Crystal & Symmetry & System & Theory & Remark & Result \\
\hline
Sc10Ag8SnSi & I4/mmm & - & PBEsol & - & density of states within about 0.4 eV of the Fermi level 1.003 states/eV per atom; highest zone-centre vibration of the computed cell 246.7 cm⁻¹; energy of mixing from Sc5Ag4Si and Sc5Ag4Sn in the P4/mmm structure 11.47 meV/atom \\
magnesium orthogermanate (010) surface & Pbam & slab thickness = 18.0 Å & TASK & - & electron affinity 1.2 eV \\
In$_3$Ga$_3$SSe$_5$ & - & Ge$_{\mathrm{Ga}}$ center (next to 1 In, 2 S and 1 Se) in a sheet, substituted fraction x = 1/9 & PBEsol & doubtful & work function 4.6 eV \\
Co$_3$Ga$_3$Ge & R$\bar{3}$m & neutral Ge$_{\mathrm{Co}}$ center, 28-site supercell, all Δμ = 0 relative to the elemental phases & PET-OMat-S (machine-learned potential) & - & formation energy 2.3 eV \\
In$_3$Se$_2$ (100) surface & Fdd2 & slab thickness = 12.1 Å & LDA & doubtful: it includes the strain energy of another functional's geometry & surface energy 0.4 J/m² \\
Ba$_4$PdSeI$_2$ & P2/m & neutral V$_{\mathrm{Pd}}$ center, supercell of 32 atoms & HSE03 & - & density of states within about 0.4 eV of the Fermi level 0.682 states/eV per atom \\
cadmium iodide & P$\bar{3}$m1 & Te$_{\mathrm{I}}$ center (site 2 of 5), substituted fraction x = 1/30 & r2SCAN+D3(BJ) & - & substitution energy 2.1 eV \\
TiMoS$_2$Se$_2$ & Pm & neutral V$_{\mathrm{S}}$ center (site 2 of 4), supercell of 24 atoms & HISS & - & density of states within about 0.4 eV of the Fermi level 0.172 states/eV per atom \\